{"formula": "gaseous Ru(allyl)I(CO)3", "case": "name: (allyl)tricarbonyliodoruthenium", "xc": "PBE0-D3(BJ)//ωB97X-D3(BJ)", "remark": "not checked against measurements", "vertical ionization energy [eV]": 8.20, "adiabatic ionization energy [eV]": 7.96, "adiabatic electron affinity (the anion is rearranged) [eV]": 1.34}
{"formula": "amorphous phase of In-Ga-Zn-O with 2:1:3 cation stoichiometry", "case": "Zn atom (neighbours O at 1.91, 1.97 and 2.00 Å; nearest metal Zn at 2.86 Å; 2.16 Å from the defect) at an O vacancy (charge +1; the missing O was bonded to 1 In, 1 Ga and 2 Zn; nearest metals Ga at 1.8 Å, Zn at 2.2 Å, Zn at 2.3 Å, In at 2.5 Å and Zn at 3.5 Å)", "xc": "DFT (r2SCAN)", "remark": "a learned potential made the glass; this form is never the stable one in HSE06", "net s spin on the atom (in its PAW sphere) [electrons]": 0.006, "net p spin on the atom (in its PAW sphere) [electrons]": 0.010, "net d spin on the atom (in its PAW sphere) [electrons]": 0.007}
{"formula": "monoclinic (P21/c) ZrO2", "case": "clamped to the polar phase's (001) plane at +3% biaxial strain, in its own lowest orientation", "xc": "RPA@r²SCAN on r²SCAN+rVV10 geometries", "remark": "not checked against measurements", "energy relative to the polar Pca21 film [meV per formula unit]": -114.3}
{"formula": "VN", "sg": "P-6m2, No. 187", "case": "Cu in solid solution, rich limits from the elemental reference phases or the onset of spontaneous vacancy formation, neglecting secondary compound phases", "xc": "optB86b-vdW on r²SCAN geometries", "remark": "not checked against measurements", "equilibrium activation energy of diffusion as an interstitial, from its most stable site (V-rich) [eV]": 6.86, "equilibrium activation energy of diffusion as an interstitial, from its most stable site (N-rich) [eV]": 9.60}
{"formula": "fluorinated bixbyite In2O3(111) with 3.4 F/nm²", "case": "reaction In* + F* + HCl(g) → InCl* + HF(g) at a top In atom (originally bonded to 3 O and 3 F), 1.78 nm² slab cell", "xc": "HSE06-D3(BJ)//r²SCAN+rVV10", "remark": "not checked against measurements", "reaction energy of the ligand's uptake [eV]": -0.57}
{"formula": "Si on the Hf sublattice at the 180° domain boundary on (010) in polar orthorhombic HfO2 (Pca2_1, No. 29)", "case": "defect of charge 0 at (0, 0, 0) in paraelectric parent coordinates, one per 53 Å² of wall, tetragonal pattern unreversed, polar layers unshifted", "xc": "LDA on r²SCAN+rVV10 geometries", "remark": "not checked against measurements", "size of its energy difference between the two domains [eV]": 0.002}
{"formula": "AlN(0001) with 3/4 ML NH2 and 1/4 ML NH3 on the top-layer Al atoms", "case": "reaction N-H* + MoO2Cl2 → N-MoOCl2(OH)*, in-plane cell area 1.00 nm²", "xc": "ωB97M-V//r²SCAN+rVV10", "remark": "r2SCAN+rVV10 missed its lab check on barriers; a higher saddle may lie on the way; other bonds change too; the polar slab has an unscreened field", "transition-state energy (relative to the separated reactants) [eV]": -0.14}
{"formula": "H/Si(110) surface, H-covered everywhere but the reaction site", "case": "reaction Ge2H6(g) → GeH3* + GeH3* (dissociative adsorption; GeH3 goes to the Si atom and GeH3 to the Ge atom) at two bonded surface atoms (bare Si and bare Ge), in-plane supercell area 1.25 nm²", "xc": "transition-state theory on HSE06-D3(BJ)//r²SCAN+rVV10", "remark": "r2SCAN+rVV10 missed its lab check on barriers", "log10 of the rate of crossing the barrier in s⁻¹ (from the gas at 1 Torr, per free site, 400 °C)": 2.1, "log10 of the rate of crossing the barrier in s⁻¹ (from the gas at 1 Torr, per free site, 600 °C)": 2.0, "log10 of the rate of crossing the barrier in s⁻¹ (from the gas at 1 Torr, per free site, 800 °C)": 2.0, "log10 of the rate of crossing the barrier in s⁻¹ (from the gas at 1 Torr, per free site, 1000 °C)": 2.0, "log10 of the rate constant of crossing the barrier in s⁻¹ (from the adsorbed state, 400 °C)": 8.7, "log10 of the rate constant of crossing the barrier in s⁻¹ (from the adsorbed state, 600 °C)": 9.6}
{"formula": "surface reaction CH3C(CH2)(CH3)NH2_ads → CH3C(CH)(CH3)NH2_ads + H_ads on single-crystal Ru(0001)", "xc": "optB88-vdW//rev-vdW-DF2", "remark": "not checked against measurements", "reaction energy (each species adsorbed separately) [eV]": -0.25}
{"formula": "Ge(111), with one H on each top Ge atom", "case": "etch step (*Ge)3GeH + H2O(g) + NH3(g) → (*Ge)3Ge(OH) + H2(g) + NH3(g) (H2O replacing H, with NH3 as the proton's relay), 1.25 nm² cell", "xc": "HSE06-D3(BJ)//r²SCAN+rVV10", "remark": "its k-points omit Γ, so the gap may be too wide", "lowest unoccupied level of the slab (after the step, with any gaseous product gone, relative to vacuum) [eV]": -3.12}
{"formula": "Ru_3 cluster on monolayer MoS2", "case": "lowest-lying isomer found, unreacted with the support", "xc": "DFT (PBEsol)", "remark": "the same calculation in r2SCAN+rVV10 missed its lab check", "binding energy per atom against isolated adatoms (positive if bound) [eV]": 1.12, "energy per atom relative to the bulk metal [eV]": 2.89, "binding energy per atom against free atoms (positive if bound) [eV]": 4.88}
{"formula": "B-Ta2O5", "case": "point defect Cu_Ta", "xc": "G0W0 from r²SCAN + r²SCAN relaxation energies", "remark": "less sure for a partly filled d or f shell; the host's gap is unsure; a doubtful quasiparticle; not converged with the cell's size; not checked against measurements", "transition level above valence band (-3/-4) [eV]": 4.90}
{"formula": "AlAs", "sg": "F-43m, No. 216", "case": "(110) antiphase boundary, hole-doped to 10×10²⁰ free carriers/cm³, after lateral sliding from ideal registry", "xc": "PBEsol on r²SCAN geometries", "remark": "not checked against measurements", "fault energy [mJ/m²]": 719}
{"formula": "amorphous In-Zn mixed oxide with a molar In-to-Zn ratio of 5:1", "case": "Zn atom (bonded to 4 O; 3.07 Å from the defect) at interstitial H (charge -1; as H on metal; nearest metals Zn at 1.6 Å, In at 1.9 Å, In at 2.9 Å, Zn at 3.1 Å and In at 3.5 Å)", "xc": "HSE06 on r²SCAN geometries", "remark": "such values missed their lab check; a learned potential made the glass; usually not the lowest form at this charge", "quadrupole coupling C_Q of ⁶⁷Zn [MHz]": 18.4}
{"formula": "melt-quenched amorphous InGaZnO4 (quench rate 270 K/ps)", "case": "O atom (bonded to 3 In and 1 Ga at 1.95 to 2.29 Å), sample 3, generated by quenching, no defect introduced", "xc": "DFT (r2SCAN)", "remark": "such values missed their lab check; a learned potential made the glass", "quadrupole coupling C_Q of ¹⁷O [MHz]": -2.49, "field-gradient asymmetry η": 0.68}
{"formula": "amorphous HfO2 surface bearing 6.7 OH groups per nm²", "case": "trimethylamine adsorbed, in-plane cell area 1.19 nm²", "xc": "transition-state theory on HSE06-D3(BJ)//r²SCAN+rVV10", "remark": "not checked against measurements; one patch of a glass that a learned potential made", "Arrhenius activation energy of molecular desorption (250 °C) [eV]": 1.08, "log10 of the rate constant of molecular desorption in s⁻¹ (150 °C)": 4.3, "log10 of the rate constant of molecular desorption in s⁻¹ (250 °C)": 6.8, "log10 of the rate constant of molecular desorption in s⁻¹ (350 °C)": 8.5, "log10 of the rate constant of molecular desorption in s⁻¹ (450 °C)": 9.6}
{"formula": "wurtzite GaN with 33.3% Sc on the cation sublattice", "case": "(0001) thin film, in-plane biaxial strain -1%, one Ga32Sc16N48 quasirandom supercell, homogeneous ferroelectric switching along the path through the planar h-BN-like configuration", "xc": "DFT (r2SCAN)", "spontaneous polarization (half the charge switched along c) [μC/cm²]": 121.6}
{"formula": "hexagonal close-packed Re", "xc": "PBEsol + Boltzmann transport", "remark": "the lattice has imaginary phonons at 295 K in one or more functionals", "electron mean free path at 295 K, as ρλ over the phonon-limited resistivity (along a) [nm]": 4.91, "electron mean free path at 295 K, as ρλ over the phonon-limited resistivity (along c) [nm]": 4.59, "current-weighted electron mean free path at 295 K (along a) [nm]": 5.59, "current-weighted electron mean free path at 295 K (along c) [nm]": 5.78}
{"formula": "gaseous PbF4", "case": "name: lead tetrafluoride", "xc": "B2GP-PLYP-D3(BJ)//ωB97X-D3(BJ)", "remark": "not checked against measurements", "adiabatic ionization energy [eV]": 13.74, "vertical electron affinity [eV]": 3.31, "adiabatic electron affinity [eV]": 4.12, "anion vertical detachment energy [eV]": 4.82}
{"formula": "SF6 adsorbed on amorphous Si3N4 with 4.3 NH2 and 4.3 NH per nm²", "case": "coverage 0.86 per nm², intact", "xc": "rev-vdW-DF2//r²SCAN+rVV10", "remark": "not checked against measurements; one small patch, and a learned potential made the glass; the surface is metastable, as it has a lower form", "adsorption energy (negative if bound) [eV]": -0.23}
{"formula": "amorphous phase of In-Ga-Zn-O with 1:4:1 cation stoichiometry", "case": "O atom (neighbours Ga at 1.87 Å (which has 4 O), Zn at 2.18 Å (4 O), Ga at 2.23 Å (4 O), In at 2.25 Å (6 O); 2.93 Å from the defect) at an O vacancy (charge +1; the missing O was bonded to 1 Ga and 2 Zn; nearest metals Zn at 1.6 Å, Ga at 2.0 Å, Zn at 2.2 Å, Ga at 3.2 Å and In at 3.6 Å)", "xc": "DFT (r2SCAN)", "remark": "not checked against measurements; a learned potential made the glass; this form is never the stable one in HSE06", "isotropic ¹⁷O hyperfine coupling [MHz]": -31.7, "principal ¹⁷O hyperfine value (smallest in size) [MHz]": -20.7, "principal ¹⁷O hyperfine value (middle in size) [MHz]": -20.7, "principal ¹⁷O hyperfine value (largest in size) [MHz]": -53.8}
{"formula": "rutile cell of 12 TiO2 formula units with 4 Ti replaced with Al and 2 O atoms removed", "case": "lowest arrangement found, stress-free, space group Pmma, the ideal rutile cell's axes a ≤ b", "xc": "PBEsol on r²SCAN+rVV10 geometries", "remark": "not checked against measurements", "mean Born effective charge of Ti along a [e]": 4.77, "mean Born effective charge of Ti along b [e]": 4.77, "mean Born effective charge of Ti along c [e]": 6.25, "mean Born effective charge of Al along a [e]": 3.50, "mean Born effective charge of Al along b [e]": 3.50, "mean Born effective charge of Al along c [e]": 3.24}
{"formula": "gaseous NiHBr", "xc": "ωB97M-V//PBE0-D3(BJ)", "remark": "the program warned about an electronic state", "ground-state spin multiplicity": 3}
{"formula": "heavily Ga-doped 4H-SiC (P6_3mc) with 6.25% substitution on the C sublattice (3.0×10²¹ cm⁻³)", "case": "uncharged dopants in a regular array, each on a hexagonal site next to 4 silicon atoms, r2SCAN lattice as before doping, 3m symmetry at the dopant, SOC ignored", "xc": "HSE06 on r²SCAN geometries", "remark": "not checked against measurements; another form is close in energy, and other methods may prefer it; the conduction band edge is ill-defined", "shift on doping of the lowest level into which the conduction band edge splits (minority spin) [eV]": -0.379, "spectral weight of the lowest level into which the conduction band edge splits (minority spin) [%]": 15, "shift on doping of the second-lowest level into which the conduction band edge splits (minority spin) [eV]": 0.009, "spectral weight of the second-lowest level into which the conduction band edge splits (minority spin) [%]": 33, "shift on doping of the third-lowest level into which the conduction band edge splits (minority spin) [eV]": 0.261, "spectral weight of the third-lowest level into which the conduction band edge splits (minority spin) [%]": 21}
{"formula": "Ti(HF)(NH)F3 adsorbed on N/Ti-terminated TiN(100)", "xc": "optB88-vdW//rev-vdW-DF2", "remark": "the same calculation in rev-vdW-DF2 missed its lab check; some starts fell apart, so it may be short-lived", "formation energy (against Ti(s), HF(g), NH3(g) and H2(g)) [eV]": -8.47}
{"formula": "reaction Ru(acac)2(CO)2* → Ru(acac)(CO)2* + acac* on Ru/Si-terminated CsCl-type RuSi(110)", "case": "acac: acetylacetonate", "xc": "rev-vdW-DF2", "remark": "DFT didn't follow the whole path", "Ru-O distance in the transition state (breaking bond) [Å]": 2.15, "magnitude of the transition state's imaginary frequency (rigid slab) [cm-1]": 80, "net Bader charge on the adsorbate in the transition state [e]": -1.15, "zero-point correction to the forward barrier [eV]": -0.10}
{"formula": "one Li atom on free-standing monolayer 1H-MoS2 with a 21.8° tilt boundary of pentagons and heptagons, with Mo-Mo bonds", "case": "where it lands", "xc": "r²SCAN+rVV10", "Bader charge of Li [e]": 0.90, "Hirshfeld moment of Li [μB]": 0.00, "net spin moment [μB]": 1, "shortest Li-S distance [Å]": 2.44, "shortest Li-Mo distance [Å]": 2.99}
{"formula": "free-standing HfO2 slab (parent phase: tetragonal P42/nmc, orientation: (101), cation layers: 6)", "case": "indexed on a 3.6 × 3.6 × 5.2 Å cell, bare, doped with 1 Y for Hf and 1 interstitial H per 45 Å² cell, dopants in the second cation layer", "xc": "r²SCAN on r²SCAN+rVV10 geometries", "remark": "not checked against measurements; the doped film is only metastable", "solution energy (taking up bixbyite Y2O3 and H2O and giving off monoclinic HfO2) [eV per Y]": -0.310, "change on doping in the vacuum-level step (face near the dopants minus far face) [eV]": 0.53}
{"formula": "bixbyite Y2O3", "case": "point defect B_O", "xc": "DD-RSH-CAM", "remark": "the carriers may be the host's own; a charge may not be stable; a further charge may be stable", "lowest stable charge [e]": -3}
{"formula": "bare Pt(111) surface", "case": "one impact of a neutral 4 eV Xe atom, 45° off-normal incidence, aimed along a line 1.34 Å from one top-layer Pt atom and 1.03 Å from another, substrate temperature 0 K, depths relative to the highest substrate atom, negative above it", "xc": "r²SCAN molecular dynamics", "remark": "one trajectory, not a mean", "gain in potential energy (at 166.1 fs) [eV]": 1.72, "gain in potential energy (at 172.1 fs) [eV]": 1.70, "gain in potential energy (at 250.1 fs) [eV]": 1.22, "gain in potential energy (at 286.1 fs) [eV]": 1.27, "gain in potential energy (at 322.1 fs) [eV]": 1.03, "gain in potential energy (at 394.1 fs) [eV]": 0.43}
{"formula": "Si2Cl6 adsorbed on the bare (111) facet of Rh", "case": "adsorbed without dissociation, 1.01/nm²", "xc": "rev-vdW-DF2", "remark": "the same calculation in r2SCAN+rVV10 missed its lab check; at best metastable, as a reacted form is lower in r2SCAN+rVV10", "adsorption energy (negative if bound) [eV]": -0.74}
{"formula": "tetragonal (P42/nmc) HfO2 with Mg on 3.12% of the cation sites and compensating vacancies on 1.56% of the O sites", "case": "clamped to the polar phase's (111) plane at -1% biaxial strain, in its own lowest orientation, one quasi-random Hf31MgO63 cell", "xc": "DFT (r2SCAN)", "remark": "the same calculation in r2SCAN+rVV10 missed its lab check; the tetragonal cell is distorted, and is tetragonal only on average", "mean static permittivity (at fixed strain)": 34.6, "static permittivity normal to the film (at fixed strain, with its fourfold axis at about 55° to the film's normal)": 30.1, "lowest principal static permittivity (at fixed strain)": 19.9, "middle principal static permittivity (at fixed strain)": 34.9, "highest principal static permittivity (at fixed strain)": 49.0}